Simulation summary

| formula | symmetry | system | theory | calculated widest gap near the Fermi level [eV] | calculated gap between filled and empty levels [eV] | measured |
|---|---|---|---|---|---|---|
| Zn<sub>2</sub>Si<sub>2</sub>As<sub>3</sub>Sb | C2 | - | mBJ | 1.399 | 1.399 | - |
| zinc(II) oxide | R3m | neutral vacancy on the O sublattice (V<sub>O</sub>) (site 1 of 3), 24-atom cell | HSE06 hybrid DFT | 2.482 | 2.482 | undoped ZnO (phase not stated): band gap = 3.2 eV (probably optical gap) |